{"compound": "gaseous BCl2(NSi2H6)", "system": "NSi2H6: disilylamido", "method": "PBE0-D3(BJ)", "B-Cl internuclear separation (center-ligand) [Å]": 1.765, "B-N internuclear separation (center-ligand) [Å]": 1.401, "intrinsic atomic orbital (IAO) charge of the central B atom [e]": 0.24, "net Bader charge on the B center [e]": 2.13}
{"compound": "rearranged OCH3⁺ → HCHO⁺ + H (gas phase)", "system": "parent molecule: methoxy radical", "method": "ωB97M-V//ωB97X-D3(BJ)", "remark": "not checked against measurements", "dissociation energy at 0 K [eV]": 4.52}
{"compound": "one Pd atom on free-standing monolayer h-BN with a four-atom hole (one N and its three neighbours)", "system": "at the transition state for passing through", "method": "r2SCAN+rVV10", "remark": "the top is a crossing of two electronic states", "d_⊥ from the sheet mid-plane [Å]": 0.00, "net Bader charge of Pd [e]": 0.84, "Hirshfeld magnetic moment of Pd [μ_B]": 0.00, "total magnetisation [μ_B]": 0, "nearest-neighbour Pd–N distance [Å]": 1.91, "energy cost of deforming the sheet [eV]": 1.11}
{"compound": "gaseous Hf(NHSi(NH2)3)CpCl2", "method": "ωB97X-D3(BJ)", "dipole moment μ [D]": 4.10}
{"compound": "the second transition state in the aqueous cleavage of the Si-O bond of SiF3-OGe(OH)3 (a cluster model of SiGe's oxide) by HF", "system": "3 further explicit waters, etchant at 1 mol/L, associative path; at this point: Si-O forms and H transfer", "method": "ωB97M-V/SMD//B3LYP-D4", "bond order (Wiberg) of the Si–O linkage to the departing fragment": 0.61, "IAO atomic charge at the Si centre [e]": 2.03, "IAO atomic charge on the departing O atom [e]": -0.94, "Wiberg bond index of the forming Si–O bond": 0.07}
{"compound": "reaction HCl + Zr(OH)3(OZrF3) → ZrF3Cl + Zr(OH)4 in aqueous solution", "system": "undissociated solutes at 1 mol L⁻¹ in pure water, no explicit solvent molecules", "method": "r2SCAN-D4/SMD//B3LYP-D4", "remark": "checked against only a few measurements", "Gibbs free energy of reaction at 25 °C [kJ/mol]": -5.5}
{"compound": "reaction Co(acac)2(g) + AlI3(g) → CoAl(s) + 2 CH3CHCH2(g) + 11/3 CO(g) + 3/2 I2(g) + 1/3 CH4(g) + 1/3 H2O(g)", "system": "acac: acetylacetonate", "method": "rev-vdW-DF2", "remark": "this method missed its lab check, putting depositions too far uphill", "ΔE_elec of reaction [eV]": 5.90, "free energy of reaction, ΔG_r, at 200 °C and a partial pressure of 1 bar for each gas [eV]": 1.13, "free energy of reaction, ΔG_r, at 300 °C and a partial pressure of 1 bar for each gas [eV]": 0.22, "free energy of reaction, ΔG_r, at 400 °C and a partial pressure of 1 bar for each gas [eV]": -0.67}
{"compound": "gas-phase ion-pair formation e⁻ + ZnMe(OCH2CF3) → ZnMe⁺ + OCH2CF3⁻ + e⁻", "method": "PBE0-D3(BJ)//ωB97X-D3(BJ)", "remark": "not checked against measurements", "thermochemical threshold at 0 K [eV]": 8.75}
{"compound": "bulk MgO", "space_group": "Fm-3m", "system": "etch reaction MgO(s) + 2 Hacac(g) → Mg(acac)2(g) + H2O(g)", "method": "HSE06-D3(BJ)//r2SCAN+rVV10", "remark": "only r2SCAN+rVV10 has a lab check's verdict", "overall energy of reaction per atom etched [eV]": 0.54}
{"compound": "adlayer of Cp on Sc/Si-terminated ScSi(010) (axes c < a < b)", "system": "surface cell area 1.6 nm²", "method": "optB88-vdW//rev-vdW-DF2", "remark": "not checked against measurements", "average formation energy per adsorbate with respect to CH4 and H2 gases, 0.6 adsorbates/nm² [eV]": 3.87, "average formation energy per adsorbate with respect to CH4 and H2 gases, 1.9 adsorbates/nm² [eV]": 3.89, "average formation energy per adsorbate with respect to CH4 and H2 gases, 2.5 adsorbates/nm² [eV]": 3.89, "average formation energy per adsorbate with respect to CH4 and H2 gases, 3.1 adsorbates/nm² [eV]": 4.05, "average formation energy per adsorbate with respect to CH4 and H2 gases, 3.8 adsorbates/nm² [eV]": 4.29, "average formation energy per adsorbate with respect to CH4 and H2 gases, 4.4 adsorbates/nm² [eV]": 4.41}
{"compound": "m-zirconium oxide", "system": "O_i defect, +1 charge state, S = 1/2, symmetry close to C1", "method": "DD-PBE0 on HSE06 geometries", "remark": "this charge is never the stable one", "total spin-up minus spin-down population of the O atoms [electrons]": 1.03, "total spin-up minus spin-down population of the Zr atoms [electrons]": -0.03}
{"compound": "H/Ru(0001) (θ = 1 ML, fcc hollows)", "system": "reaction aniline → C6H6N* + H* (by C-H scission), 1.01 nm² supercell", "method": "r2SCAN+rVV10", "remark": "this method missed its lab check on barriers", "reaction barrier from the adsorbed state [eV]": 2.24, "transition-state level, with the zero of energy at the separated reactants [eV]": 1.42}
{"compound": "SiGe (F-43m) with P replacing 3.7% of the Ge atoms (8.7×10²⁰ cm⁻³)", "system": "ordered alloy, periodic dopants in charge state q = 0, undoped lattice parameters from r2SCAN, w/o SOC", "method": "r²SCAN", "remark": "not checked against measurements", "v_doped/v_undoped (band velocity at the Fermi surface, supercell folding corrected)": 0.98, "spectral weight of the band crossing E_F after unfolding [%]": 94, "fraction of the band's weight on phosphorus at the Fermi surface [%]": 5.6, "wavefunction weight of the undoped band on the replaced atom at k_F [%]": 2.0}
{"compound": "gas-phase dissociative ionization e⁻ + Ta(NtBu)(NH2)3 → Ta(NtBu)(NH2)2⁺ + NH2 + 2 e⁻", "method": "r2SCAN-D4//ωB97X-D3(BJ)", "remark": "not checked against measurements", "thermochemical threshold at 0 K [eV]": 10.51}
{"compound": "Si0.5Ge0.5(100)-(2×1), with one Cl on each dimer atom", "system": "etch step (*Si)2GeCl2 + Cl(g) → (*Si)GeCl3 + *Si• (Cl• breaking the Ge-Si back bond, from the Ge side; once the site has reacted with 1 Cl2), site with one Ge atom initially bonded to two Cl (2.14, 2.24 Å) and two Si (2.37, 2.46 Å), 1.22 nm² surface cell", "method": "HSE06-D3(BJ)//r2SCAN+rVV10", "remark": "this method missed its lab check on barriers; includes the strain of a crowded layer; its electronic state is in doubt; one random arrangement of the alloy; semilocal DFT tends to lower or remove radicals' barriers; the etchant has already bound at the start; the path was followed in a higher electronic state; the saddle covers only part of the step; the saddle may be that of another motion", "transition-state energy relative to the final state, E_TS − E_FS [eV]": 1.05}
{"compound": "tantalum mononitride", "space_group": "No. 187", "system": "WC-type phase, stretched in the [0001] direction under uniaxial stress conditions", "method": "r²SCAN", "length of the most stretched Ta–N bond at 0% tensile strain [Å]": 2.226, "length of the most stretched Ta–N bond at 1% tensile strain [Å]": 2.233, "length of the most stretched Ta–N bond at 2.5% tensile strain [Å]": 2.244, "length of the most stretched Ta–N bond at 5% tensile strain [Å]": 2.264, "length of the most stretched Ta–N bond at 7.5% tensile strain [Å]": 2.284, "length of the most stretched Ta–N bond at 10% tensile strain [Å]": 2.306}
{"compound": "silicon", "system": "(Cr_i + Ge_Si) complex, charge +1, spin 5/2, about C2v symmetry, nucleus: Ge with 4 Si at 2.39 to 2.47 Å and 1 Cr at 2.78 Å, part of the defect, 2.78 Å from the atom with the most spin", "method": "r2SCAN on HSE06 geometries", "remark": "the isotropic part lacks core polarization", "isotropic component of the germanium-73 hyperfine tensor [MHz]": 0.09, "⁷³Ge anisotropic hf coupling A_aniso (A∥ = A_iso + 2A_aniso) [MHz]": -0.79}
{"compound": "In-Ga-Zn oxide (amorphous, 2:1:1 metal atomic ratio)", "system": "O atom (bonded to 2 In and 1 Zn; 2.65 Å from the defect) at an O vacancy holding one H (charge -1; as H on metal; the missing O was bonded to 2 In and 1 Ga; nearest metals In at 1.9 Å, Ga at 2.1 Å, In at 2.3 Å, Zn at 2.7 Å and Zn at 3.2 Å)", "method": "r²SCAN", "remark": "such values missed their lab check; a learned potential made the glass; it may ionize in a larger cell; metals trap two of the electrons, and in HSE06 such forms are almost never as stable as charge +1", "¹⁷O NMR quadrupolar coupling parameter C_Q [MHz]": 4.74, "asymmetry parameter η of the electric field gradient tensor": 0.26}
{"compound": "gallium zinc oxide (amorphous, 1 Ga per 2 Zn)", "system": "O atom (bonded to 4 Zn; 3.19 Å from the defect) at an O vacancy (charge 0; the missing O was bonded to 4 Zn; nearest metals Zn at 1.5 Å, Zn at 1.5 Å, Zn at 1.8 Å, Ga at 2.9 Å and Zn at 3.0 Å)", "method": "HSE06 on r2SCAN geometries", "remark": "such values missed their lab check; a learned potential made the glass", "¹⁷O NMR quadrupolar coupling parameter C_Q [MHz]": -1.94}
{"compound": "In-Ga-Zn oxide (amorphous, 3:1:2 metal atomic ratio)", "system": "In atom (bonded to 5 O; 3.78 Å from the defect) at an O vacancy (charge +2; the missing O was bonded to 3 In; nearest metals In at 2.1 Å, In at 2.2 Å, In at 2.6 Å, In at 2.7 Å and Zn at 3.6 Å)", "method": "HSE06 on r2SCAN geometries", "remark": "such values missed their lab check, which had only other elements; a learned potential made the glass; the sign means little, as η is near 1", "¹¹⁵In NQCC (C_Q) [MHz]": -88}
{"compound": "the reaction CH3CH2CH2* → CH3CH2CH* + H* on Co(0001)", "method": "rev-vdW-DF2", "remark": "this method missed its lab check", "forward activation barrier from the adsorbed reactant [eV]": 0.48}
{"compound": "gas-phase dissociative ionization e⁻ + PH2(OMe) → PH2⁺ + OCH3 + 2 e⁻", "method": "r2SCAN-D4//ωB97X-D3(BJ)", "remark": "not checked against measurements", "thermochemical threshold at 0 K [eV]": 13.21}
{"compound": "tungsten disilicide", "space_group": "No. 139", "system": "Ta_Si defect", "method": "PBEsol on r2SCAN geometries", "remark": "not checked against measurements; may not be converged with the cell's size", "defect formation energy of dissolved Ta, chemical potentials fixed by bulk Ta and bulk Si [eV]": 2.79}
{"compound": "Mg+Ti co-substituted GaN in the zinc blende structure (cation site fractions: Mg 4.17%, Ti 4.17%)", "system": "zero stress, one Ga44Mg2Ti2N48 special quasirandom structure (SQS)", "method": "r2SCAN+rVV10", "cell volume normalised by the number of cation sites [Å^3]": 22.81}